DFT results

[r2SCAN, with independent particles] orthorhombic HfCoAl2 [Cmcm, no. 63]: k (film, λ = 365 nm) = 2.30, thin-film refractive index (n) at λ = 365 nm = 2.52
[HSE] monoclinic MgZn3O4 [Cm, no. 8]: hole Fermi surface complexity factor (HSE06) = 1.4, HSE06 hole effective mass along the lightest direction = 1.52 m_0, HSE06 hole effective mass along the heaviest direction = 4.09 m_0, min[E_VB1(k) − E_VB2(k)] for the top two valence bands near the VBM (HSE06) = 0.01 eV, assured hole complexity factor calculated with the HSE06 hybrid functional = 1.4, assured hole DOS mass m_dh calculated with the HSE06 hybrid functional = 2.72 m_0
[r²SCAN] rhombohedral MnSnF6 [R-3, no. 148]: heat of formation = -2.82 eV/atom
[r²SCAN] wolframite-type ScTaO4: κ_ph,a (300 K, r2SCAN BTE) = 9.71 W/m·K, phonon thermal conductivity along b at 300 K from r²SCAN Boltzmann transport calculations = 6.75 W/m·K, phonon thermal conductivity along the c axis at 300 K from r2SCAN Boltzmann transport calculations = 11.85 W/m·K, phonon mean-free-path at a normalised accumulated thermal conductivity of 0.5 at 300 K (Peierls–Boltzmann equation, r²SCAN) = 41.6 nm, κ_L (avg., isotopically pure, 300 K, r2SCAN-BTE) = 9.45 W/m·K, relative weight of four-phonon processes in the scattering of heat-conducting phonons at 300 K (r2SCAN Boltzmann transport) = 3.3 %
[r²SCAN] LaAu3Si2 [Cmcm]: photon-energy span of the hyperbolic band = 0.00 eV, C*_ab = 1.1, lightness L* = 78, CIELAB a* = 0.00, yellowness (b*) = 1, lowest plasma energy E_p over electric-field directions = 4.37 eV
[HSE06+D3] AgZn2AlTe4 [I-42m]: atomic volume = 28.4 Å3/atom
[r²SCAN] monoclinic Bi2MgMnO6 [P21/c, no. 14]: bulk modulus B = 127 GPa
[BSE on r2SCAN] monoclinic LiAlAs2O7 [C2, no. 5]: O K-edge XLD = 7.11 Mb, Bethe-Salpeter exciton binding energy E_b of the first O 1s absorption peak = 2.3 eV
[r²SCAN] rhombohedral Sn3WO6 [R-3, no. 148]: volumetric mass density = 7.13 g/cm^3, ΔE vs. competing phases = 125 meV/atom, E_coh = 5.13 eV/atom
[r²SCAN] orthorhombic Zn2PN3 [Cmc21, no. 36]: modulus of elasticity in shear = 105 GPa, E-modulus = 266 GPa
[r2SCAN+rVV10] tetragonal In2SeS2 (110) surface [I41md, no. 109]: surface formation energy = 0.46 J m⁻²
[r²SCAN] monoclinic Li5Ag [C2/m, no. 12]: modulus of elasticity in shear = 8 GPa, E-modulus = 21 GPa
[r²SCAN] hexagonal TiCr2AlC2 [P63/mmc, no. 194]: modulus of elasticity in shear = 136 GPa, E-modulus = 321 GPa; vs experiment: shear modulus = 133 GPa (ceramic), Young's modulus = 315 GPa (ceramic)
[PBEsol+DMFT at 600 K with no U on the anions, paramagnetic, at long wavelengths] rhombohedral BiMg2FeO6 [R3, no. 146]: DMFT refractive index n in the long-wavelength limit = 2.476
[r2SCAN, harmonic] monoclinic Cu2HgSnTe3S [Cm, no. 8]: phonon cutoff frequency from r2SCAN = 295 cm-1, lowest cell-doubling phonon frequency (r2SCAN, negative if imaginary) = 26 cm-1, r2SCAN first phonon gap ω_top/ω_bottom (no gap = 1) = 1.08, 1D u_rms(Cu) at 0 K (r2SCAN) = 0.0546 Å, mean vibration frequency of copper atoms with the r²SCAN meta-GGA = 114 cm-1, average force constant of the Cu atoms from the r2SCAN meta-GGA = 58 N/m
[r²SCAN] hexagonal Dy2Mn12P7 [P-6, no. 174]: bulk modulus B = 89 GPa